HfTiCl8 (space group P2, No. 3), niobium on the titanium site (Nb_Ti), site fraction 1/4 by PBE+D3(BJ) -> calculated largest gap near E_F 2.334 eV, calculated electronic gap between occupied and empty levels 0.037 eV
(10-10)-oriented 1T-NiTe2 surface, 9.9 Å slab by PBEsol -> surface energy per unit area 0.6 J/m2